Relaxed structures from a DFT study of O on N's site at the threading edge (a-type) dislocation in GaN (P63mc)

They can include metastable forms and reference structures, such as a clean host or a free molecule. Learned potentials proposed many of the starting structures, and made any amorphous part.

The defect in the dipole's cell (Ga340N339O, charge +1), relaxed in r2SCAN:
680
Lattice="27.1075 0 -0.0001 1.6682 27.6389 -0.0003 0 0 10.3674" pbc="T T T"
Ga 19.445 0.185 0.006
Ga 22.804 0.183 0.004
Ga 16.038 0.353 0.006
Ga 26.215 0.354 0.006
Ga 2.518 0.542 0.005
Ga 12.649 0.54 0.004
Ga 5.912 0.699 0.004
Ga 9.268 0.701 0.004
Ga 17.815 2.95 0.001
Ga 21.131 2.893 0.001
Ga 24.452 2.938 0.001
Ga 0.72 3.089 0.002
Ga 14.454 3.107 0
Ga 4.138 3.288 0.002
Ga 11.05 3.312 0
Ga 7.598 3.467 0.002
Ga 18.038 8.436 -0.001
Ga 21.162 8.376 0
Ga 24.296 8.4 0
Ga 27.406 8.514 0
Ga 19.643 11.181 0.001
Ga 22.713 11.151 0.001
Ga 25.772 11.238 0.001
Ga 16.608 11.32 -0.001
Ga 21.186 13.917 0.001
Ga 24.231 13.954 0.002
Ga 18.171 14.059 0.001
Ga 22.716 16.632 0.003
Ga 19.716 16.754 0.003
Ga 16.762 17.036 0.001
Ga 1.537 17.155 0.001
Ga 13.767 17.238 0.002
Ga 4.57 17.332 0.001
Ga 7.646 17.404 0
Ga 10.724 17.37 0.001
Ga 18.429 19.758 0.013
Ga 26.997 19.866 0.004
Ga 2.955 20.047 0.004
Ga 15.407 19.968 0.007
Ga 6.071 20.148 0.003
Ga 12.325 20.105 0.004
Ga 9.204 20.167 0.003
Ga 20.419 22.54 0.03
Ga 17.302 22.638 0.006
Ga 4.374 22.84 0.002
Ga 14.075 22.799 0.003
Ga 7.615 22.908 0.002
Ga 10.845 22.893 0.003
Ga 22.814 25.031 0.017
Ga 19.265 25.251 0.012
Ga 26.285 25.252 0.011
Ga 2.582 25.447 0.006
Ga 15.893 25.418 0.005
Ga 5.936 25.589 0.004
Ga 9.248 25.636 0.004
Ga 12.554 25.574 0.004
Ga 21.291 19.261 0.135
N 18.037 8.445 1.949
N 21.162 8.38 1.949
N 24.296 8.406 1.948
N 27.407 8.524 1.947
N 14.948 8.591 1.946
N 3.337 8.742 1.938
N 11.933 8.806 1.935
N 6.163 9.15 1.891
N 9.119 9.193 1.885
N 19.648 11.199 1.941
N 22.709 11.166 1.941
N 16.618 11.344 1.942
N 25.761 11.257 1.94
N 1.657 11.465 1.938
N 13.627 11.551 1.938
N 4.589 11.778 1.923
N 10.694 11.828 1.921
N 7.637 11.924 1.917
N 21.189 13.946 1.932
N 24.215 13.982 1.933
N 18.187 14.092 1.938
N 27.204 14.19 1.936
N 15.208 14.31 1.94
N 3.061 14.465 1.935
N 12.231 14.529 1.935
N 6.101 14.628 1.932
N 9.184 14.647 1.932
N 22.701 16.69 1.921
N 19.732 16.818 1.931
N 25.666 16.891 1.93
N 16.776 17.067 1.942
N 1.521 17.177 1.94
N 4.56 17.348 1.94
N 13.78 17.261 1.943
N 7.644 17.415 1.94
N 10.732 17.385 1.941
N 24.102 19.545 1.903
N 21.287 19.597 1.932
N 18.411 19.805 1.939
N 27.011 19.882 1.944
N 15.404 19.988 1.948
N 2.96 20.057 1.945
N 12.326 20.114 1.948
N 6.072 20.152 1.947
N 9.205 20.171 1.948
O 20.402 22.534 1.891
N 24.972 22.477 1.949
N 19.442 0.147 1.975
N 22.79 0.142 1.974
N 16.046 0.313 1.97
N 26.208 0.314 1.969
N 2.514 0.506 1.968
N 12.655 0.506 1.969
N 5.912 0.676 1.972
N 9.27 0.679 1.973
N 17.817 2.921 1.966
N 21.129 2.868 1.965
N 24.446 2.907 1.966
N 0.717 3.054 1.966
N 14.456 3.075 1.965
N 4.137 3.252 1.97
N 11.053 3.276 1.969
N 7.598 3.455 1.983
N 19.519 5.625 1.959
N 22.769 5.612 1.958
N 16.256 5.715 1.96
N 26.042 5.68 1.96
N 2.263 5.837 1.964
N 12.942 5.884 1.962
N 5.683 6.109 1.975
N 9.53 6.159 1.972
N 17.314 22.626 1.959
N 28.242 22.69 1.953
N 4.379 22.829 1.956
N 14.074 22.791 1.958
N 7.616 22.899 1.956
N 10.845 22.886 1.957
N 22.765 24.967 1.99
N 19.292 25.197 1.976
N 26.276 25.213 1.976
N 2.58 25.416 1.966
N 15.902 25.387 1.967
N 5.934 25.567 1.965
N 9.249 25.617 1.965
N 12.558 25.553 1.966
Ga 19.465 2.014 2.596
Ga 22.791 2.008 2.595
Ga 16.1 2.16 2.595
Ga 26.168 2.154 2.597
Ga 2.467 2.343 2.599
Ga 12.711 2.351 2.597
Ga 5.897 2.532 2.602
Ga 9.296 2.539 2.6
Ga 21.141 4.717 2.594
Ga 17.866 4.772 2.593
Ga 24.419 4.755 2.593
Ga 0.635 4.889 2.595
Ga 14.555 4.915 2.592
Ga 4.027 5.085 2.6
Ga 11.172 5.116 2.597
Ga 7.587 5.319 2.636
Ga 19.579 7.468 2.594
Ga 22.738 7.455 2.594
Ga 25.893 7.519 2.594
Ga 16.44 7.557 2.594
Ga 1.907 7.659 2.595
Ga 13.346 7.707 2.594
Ga 4.935 7.872 2.596
Ga 10.344 7.915 2.592
Ga 21.171 10.215 2.593
Ga 24.262 10.239 2.593
Ga 18.09 10.282 2.594
Ga 15.052 10.433 2.592
Ga 27.328 10.361 2.593
Ga 3.23 10.579 2.589
Ga 12.06 10.644 2.587
Ga 6.148 10.942 2.588
Ga 9.145 10.976 2.586
Ga 19.65 13.023 2.592
Ga 22.713 12.987 2.591
Ga 25.767 13.082 2.591
Ga 16.633 13.179 2.591
Ga 1.661 13.3 2.589
Ga 13.648 13.391 2.588
Ga 4.623 13.588 2.59
Ga 10.677 13.635 2.59
Ga 7.647 13.719 2.589
Ga 21.186 15.752 2.588
Ga 24.237 15.791 2.588
Ga 18.184 15.918 2.588
Ga 27.229 16.015 2.59
Ga 15.215 16.148 2.591
Ga 3.089 16.288 2.591
Ga 6.119 16.443 2.592
Ga 12.221 16.352 2.592
Ga 9.18 16.462 2.592
Ga 22.669 18.49 2.574
Ga 19.799 18.649 2.579
Ga 25.655 18.693 2.595
Ga 16.841 18.898 2.597
Ga 1.49 19.007 2.594
Ga 13.823 19.091 2.594
Ga 4.543 19.173 2.593
Ga 7.643 19.24 2.592
Ga 10.748 19.21 2.593
Ga 18.822 21.576 2.588
Ga 26.725 21.69 2.596
Ga 15.628 21.809 2.59
Ga 2.805 21.878 2.591
Ga 12.427 21.943 2.591
Ga 6.017 21.98 2.591
Ga 9.225 22.001 2.592
Ga 20.951 24.277 2.597
Ga 24.625 24.277 2.613
Ga 17.525 24.453 2.596
Ga 28.049 24.507 2.597
Ga 14.181 24.625 2.594
Ga 4.296 24.659 2.594
Ga 7.602 24.734 2.593
Ga 10.884 24.722 2.593
Ga 22.783 26.887 2.6
Ga 19.367 27.048 2.596
Ga 26.213 27.053 2.599
Ga 2.522 27.248 2.598
Ga 15.969 27.228 2.596
Ga 5.913 27.407 2.596
Ga 12.594 27.399 2.595
Ga 9.257 27.464 2.596
Ga 7.654 8.439 2.717
Ga 23.803 21.202 2.72
N 16.45 7.55 4.538
N 19.582 7.466 4.541
N 22.736 7.454 4.541
N 25.886 7.518 4.539
N 1.891 7.652 4.534
N 13.369 7.692 4.532
N 4.905 7.848 4.524
N 10.384 7.885 4.519
N 7.66 8.144 4.511
N 21.17 10.205 4.535
N 24.266 10.23 4.534
N 18.086 10.268 4.535
N 27.336 10.345 4.533
N 15.048 10.412 4.533
N 3.242 10.56 4.528
N 12.055 10.623 4.527
N 6.166 10.898 4.505
N 9.133 10.935 4.502
N 19.641 13.005 4.529
N 22.717 12.973 4.528
N 25.784 13.064 4.528
N 16.618 13.157 4.531
N 1.679 13.281 4.529
N 13.635 13.37 4.531
N 4.642 13.564 4.521
N 10.665 13.612 4.521
N 7.65 13.698 4.517
N 21.181 15.727 4.519
N 24.258 15.765 4.518
N 18.164 15.89 4.525
N 27.24 16.002 4.528
N 15.206 16.13 4.534
N 3.102 16.271 4.53
N 12.212 16.335 4.531
N 6.126 16.429 4.528
N 9.178 16.449 4.529
N 22.713 18.42 4.485
N 19.759 18.588 4.503
N 25.63 18.701 4.524
N 16.857 18.89 4.538
N 1.482 18.995 4.537
N 13.83 19.08 4.54
N 4.541 19.165 4.538
N 7.644 19.234 4.538
N 10.75 19.203 4.539
N 23.526 21.309 4.545
N 18.911 21.595 4.531
N 2.788 21.884 4.55
N 12.439 21.945 4.549
N 6.013 21.986 4.548
N 9.228 22.006 4.548
N 20.977 24.222 4.544
N 19.463 2.028 4.56
N 22.793 2.028 4.56
N 16.103 2.18 4.557
N 26.168 2.185 4.558
N 2.467 2.375 4.561
N 12.714 2.376 4.561
N 5.899 2.554 4.57
N 9.296 2.558 4.57
N 21.141 4.728 4.551
N 17.869 4.782 4.551
N 24.418 4.771 4.551
N 0.63 4.912 4.552
N 14.564 4.931 4.551
N 4.024 5.112 4.561
N 11.179 5.138 4.56
N 7.595 5.327 4.594
N 26.667 21.699 4.555
N 15.659 21.809 4.552
N 24.607 24.31 4.577
N 17.543 24.464 4.564
N 28.037 24.529 4.561
N 14.19 24.638 4.558
N 4.292 24.679 4.557
N 7.603 24.749 4.555
N 10.888 24.735 4.555
N 22.781 26.895 4.572
N 19.375 27.06 4.562
N 26.211 27.086 4.564
N 2.52 27.279 4.56
N 15.975 27.25 4.561
N 5.914 27.433 4.561
N 12.596 27.419 4.561
N 9.259 27.483 4.561
Ga 19.444 0.184 5.191
Ga 22.804 0.183 5.19
Ga 16.038 0.351 5.192
Ga 26.216 0.355 5.19
Ga 2.518 0.542 5.189
Ga 12.649 0.54 5.189
Ga 5.912 0.699 5.188
Ga 9.269 0.701 5.188
Ga 17.815 2.949 5.185
Ga 21.131 2.892 5.185
Ga 24.452 2.938 5.185
Ga 0.72 3.089 5.186
Ga 14.454 3.107 5.184
Ga 4.138 3.288 5.186
Ga 11.051 3.312 5.183
Ga 7.598 3.467 5.186
Ga 19.521 5.636 5.182
Ga 22.77 5.625 5.182
Ga 16.259 5.726 5.179
Ga 26.04 5.695 5.18
Ga 2.258 5.853 5.176
Ga 12.948 5.896 5.173
Ga 5.685 6.136 5.172
Ga 9.523 6.192 5.168
Ga 18.038 8.436 5.183
Ga 21.162 8.376 5.183
Ga 24.296 8.4 5.183
Ga 27.406 8.514 5.183
Ga 14.952 8.575 5.182
Ga 3.332 8.723 5.182
Ga 11.944 8.784 5.179
Ga 6.2 9.094 5.162
Ga 9.094 9.137 5.157
Ga 19.643 11.181 5.185
Ga 22.712 11.151 5.184
Ga 25.772 11.239 5.184
Ga 16.608 11.321 5.183
Ga 1.671 11.444 5.181
Ga 13.617 11.526 5.18
Ga 4.614 11.748 5.176
Ga 10.676 11.799 5.175
Ga 7.64 11.899 5.173
Ga 21.186 13.918 5.185
Ga 24.23 13.955 5.185
Ga 18.171 14.059 5.184
Ga 27.223 14.169 5.182
Ga 15.191 14.282 5.182
Ga 3.084 14.44 5.181
Ga 12.214 14.505 5.182
Ga 6.112 14.61 5.18
Ga 9.178 14.63 5.18
Ga 22.716 16.634 5.183
Ga 19.715 16.756 5.187
Ga 25.676 16.881 5.183
Ga 16.764 17.038 5.187
Ga 1.537 17.155 5.184
Ga 13.768 17.239 5.186
Ga 4.57 17.332 5.185
Ga 7.646 17.404 5.184
Ga 10.725 17.37 5.185
Ga 24.058 19.578 5.178
Ga 18.436 19.769 5.202
Ga 26.998 19.866 5.187
Ga 2.956 20.047 5.188
Ga 15.409 19.969 5.193
Ga 6.072 20.148 5.186
Ga 12.326 20.105 5.188
Ga 9.205 20.167 5.186
Ga 24.91 22.468 5.186
Ga 17.313 22.636 5.201
Ga 28.224 22.696 5.185
Ga 4.375 22.84 5.186
Ga 14.077 22.799 5.189
Ga 7.615 22.908 5.186
Ga 10.846 22.893 5.187
Ga 22.807 25.025 5.204
Ga 19.271 25.242 5.207
Ga 26.286 25.252 5.196
Ga 2.583 25.447 5.19
Ga 15.893 25.417 5.193
Ga 5.936 25.589 5.188
Ga 9.248 25.636 5.187
Ga 12.554 25.574 5.188
Ga 21.29 19.252 5.331
Ga 20.433 22.542 5.313
N 17.817 2.924 7.15
N 21.13 2.87 7.149
N 24.447 2.909 7.149
N 0.718 3.054 7.149
N 14.455 3.077 7.149
N 19.519 5.625 7.142
N 22.769 5.613 7.142
N 16.255 5.716 7.144
N 26.042 5.68 7.144
N 2.263 5.837 7.147
N 12.942 5.885 7.146
N 18.037 8.445 7.132
N 21.162 8.38 7.133
N 24.296 8.405 7.132
N 27.408 8.524 7.13
N 14.947 8.591 7.13
N 3.337 8.742 7.122
N 11.933 8.806 7.118
N 6.163 9.15 7.075
N 9.119 9.193 7.069
N 19.648 11.197 7.125
N 22.709 11.165 7.124
N 16.617 11.342 7.126
N 25.762 11.255 7.124
N 1.657 11.465 7.122
N 13.626 11.551 7.122
N 4.589 11.778 7.107
N 10.694 11.828 7.105
N 7.637 11.924 7.1
N 21.189 13.941 7.116
N 24.217 13.976 7.116
N 18.185 14.088 7.121
N 27.204 14.191 7.12
N 15.207 14.31 7.124
N 3.061 14.465 7.118
N 12.231 14.529 7.119
N 6.101 14.628 7.115
N 9.183 14.647 7.115
N 22.707 16.672 7.101
N 19.728 16.806 7.114
N 25.664 16.895 7.116
N 16.776 17.067 7.127
N 1.521 17.178 7.124
N 4.56 17.348 7.124
N 13.779 17.261 7.126
N 7.644 17.415 7.124
N 10.731 17.385 7.125
N 21.294 19.538 7.125
N 24.092 19.555 7.096
N 18.415 19.81 7.128
N 27.009 19.883 7.126
N 15.402 19.988 7.131
N 2.959 20.057 7.129
N 12.325 20.114 7.132
N 6.072 20.152 7.131
N 9.205 20.171 7.131
N 20.525 22.463 7.141
N 24.951 22.473 7.143
N 28.234 22.687 7.14
N 4.376 22.829 7.14
N 14.076 22.79 7.143
N 7.615 22.898 7.14
N 10.846 22.885 7.141
N 2.579 25.415 7.15
N 5.934 25.566 7.149
N 9.249 25.617 7.149
N 12.559 25.553 7.15
N 22.792 0.147 7.159
N 19.443 0.153 7.159
N 16.044 0.319 7.154
N 26.208 0.314 7.153
N 2.514 0.506 7.152
N 12.655 0.507 7.153
N 5.912 0.675 7.156
N 9.27 0.679 7.157
N 4.137 3.252 7.154
N 11.053 3.276 7.153
N 7.598 3.455 7.167
N 5.683 6.109 7.159
N 9.53 6.159 7.156
N 17.321 22.615 7.151
N 22.775 24.984 7.177
N 19.292 25.211 7.166
N 26.276 25.213 7.16
N 15.903 25.386 7.153
Ga 18.915 21.597 7.746
Ga 19.465 2.016 7.779
Ga 22.792 2.01 7.779
Ga 16.099 2.162 7.779
Ga 26.168 2.154 7.78
Ga 2.467 2.342 7.783
Ga 12.711 2.351 7.781
Ga 5.897 2.531 7.785
Ga 9.296 2.539 7.784
Ga 21.141 4.718 7.777
Ga 17.866 4.772 7.776
Ga 24.42 4.756 7.777
Ga 0.635 4.889 7.778
Ga 14.555 4.917 7.776
Ga 4.027 5.085 7.784
Ga 11.171 5.116 7.78
Ga 7.587 5.319 7.82
Ga 19.579 7.468 7.778
Ga 22.738 7.455 7.777
Ga 25.893 7.519 7.778
Ga 16.44 7.557 7.777
Ga 1.907 7.659 7.779
Ga 13.345 7.707 7.777
Ga 4.935 7.872 7.779
Ga 10.344 7.915 7.776
Ga 21.17 10.214 7.777
Ga 24.263 10.239 7.777
Ga 18.09 10.281 7.777
Ga 15.052 10.432 7.776
Ga 27.329 10.36 7.777
Ga 3.23 10.579 7.773
Ga 12.06 10.644 7.771
Ga 6.148 10.943 7.771
Ga 9.144 10.976 7.769
Ga 19.65 13.021 7.775
Ga 22.713 12.985 7.775
Ga 25.769 13.079 7.775
Ga 16.631 13.177 7.774
Ga 1.661 13.301 7.772
Ga 13.648 13.391 7.772
Ga 4.623 13.588 7.774
Ga 10.677 13.635 7.773
Ga 7.647 13.719 7.773
Ga 21.185 15.748 7.77
Ga 24.242 15.783 7.772
Ga 18.18 15.913 7.772
Ga 27.228 16.018 7.773
Ga 15.214 16.149 7.774
Ga 3.089 16.289 7.775
Ga 6.118 16.443 7.775
Ga 12.22 16.352 7.776
Ga 9.18 16.462 7.775
Ga 22.678 18.464 7.763
Ga 19.791 18.637 7.763
Ga 25.649 18.702 7.777
Ga 16.848 18.905 7.775
Ga 1.487 19.008 7.777
Ga 13.824 19.092 7.777
Ga 4.541 19.173 7.776
Ga 7.643 19.24 7.776
Ga 10.748 19.211 7.776
Ga 26.706 21.689 7.778
Ga 15.641 21.809 7.769
Ga 2.799 21.878 7.775
Ga 12.429 21.942 7.774
Ga 6.015 21.98 7.775
Ga 9.225 22.001 7.775
Ga 20.964 24.2 7.77
Ga 24.614 24.283 7.791
Ga 17.538 24.447 7.769
Ga 28.046 24.506 7.78
Ga 14.184 24.623 7.776
Ga 4.295 24.658 7.777
Ga 7.602 24.733 7.777
Ga 10.885 24.722 7.777
Ga 22.781 26.884 7.779
Ga 19.369 27.047 7.776
Ga 26.212 27.054 7.782
Ga 2.521 27.247 7.781
Ga 15.972 27.227 7.778
Ga 5.913 27.407 7.78
Ga 12.594 27.398 7.779
Ga 9.258 27.464 7.78
Ga 7.654 8.439 7.901
Ga 23.724 21.22 7.889
N 19.464 2.029 9.745
N 22.793 2.029 9.744
N 16.103 2.182 9.741
N 26.168 2.184 9.741
N 2.467 2.375 9.745
N 12.714 2.376 9.745
N 21.141 4.728 9.735
N 17.87 4.783 9.735
N 24.418 4.771 9.735
N 0.63 4.912 9.736
N 14.564 4.931 9.735
N 4.024 5.112 9.745
N 11.179 5.138 9.744
N 16.45 7.55 9.722
N 19.582 7.466 9.725
N 22.736 7.455 9.725
N 25.886 7.518 9.723
N 1.891 7.652 9.717
N 13.369 7.692 9.716
N 4.905 7.848 9.708
N 10.384 7.885 9.703
N 7.66 8.144 9.694
N 21.17 10.205 9.719
N 24.266 10.23 9.718
N 18.086 10.268 9.719
N 27.336 10.345 9.716
N 15.047 10.412 9.717
N 3.241 10.561 9.712
N 12.055 10.623 9.71
N 6.166 10.898 9.689
N 9.133 10.935 9.686
N 19.641 13.005 9.713
N 22.717 12.973 9.712
N 25.784 13.064 9.712
N 16.618 13.157 9.715
N 1.679 13.282 9.713
N 13.634 13.37 9.714
N 4.642 13.564 9.705
N 10.665 13.612 9.705
N 7.65 13.698 9.7
N 21.181 15.726 9.702
N 24.258 15.764 9.703
N 18.164 15.889 9.709
N 27.239 16.004 9.712
N 15.205 16.129 9.717
N 3.102 16.271 9.714
N 12.212 16.335 9.715
N 6.125 16.429 9.712
N 9.178 16.448 9.713
N 22.714 18.416 9.676
N 19.757 18.585 9.691
N 25.628 18.704 9.706
N 16.853 18.888 9.72
N 1.48 18.996 9.721
N 13.828 19.08 9.724
N 4.541 19.165 9.721
N 7.643 19.234 9.721
N 10.75 19.203 9.722
N 23.493 21.316 9.736
N 18.901 21.584 9.742
N 26.659 21.697 9.738
N 15.656 21.807 9.735
N 2.786 21.884 9.733
N 12.438 21.945 9.733
N 6.012 21.986 9.731
N 9.227 22.006 9.731
N 17.545 24.463 9.746
N 28.036 24.529 9.745
N 14.191 24.638 9.741
N 4.291 24.679 9.74
N 7.602 24.749 9.739
N 10.888 24.735 9.739
N 19.376 27.065 9.747
N 26.211 27.085 9.747
N 2.519 27.279 9.744
N 15.976 27.251 9.744
N 5.914 27.433 9.745
N 12.596 27.419 9.745
N 9.259 27.483 9.745
N 5.899 2.554 9.754
N 9.296 2.558 9.754
N 7.595 5.327 9.778
N 20.982 24.233 9.766
N 24.604 24.311 9.76
N 22.781 26.897 9.757
Ga 6.2 9.094 10.346
Ga 9.094 9.137 10.341
Ga 19.521 5.636 10.366
Ga 22.77 5.625 10.366
Ga 16.259 5.727 10.363
Ga 26.04 5.695 10.364
Ga 2.258 5.853 10.36
Ga 12.947 5.896 10.357
Ga 5.685 6.136 10.356
Ga 9.523 6.192 10.352
Ga 14.952 8.575 10.366
Ga 3.333 8.723 10.366
Ga 11.944 8.784 10.363
Ga 1.671 11.444 10.364
Ga 13.617 11.526 10.364
Ga 4.614 11.748 10.36
Ga 10.676 11.799 10.359
Ga 7.64 11.899 10.357
Ga 27.223 14.17 10.365
Ga 15.191 14.282 10.365
Ga 3.084 14.44 10.365
Ga 12.213 14.504 10.365
Ga 6.112 14.61 10.364
Ga 9.178 14.63 10.364
Ga 25.675 16.883 10.365
Ga 24.057 19.583 10.354
Ga 24.904 22.467 10.359
Ga 28.221 22.695 10.366
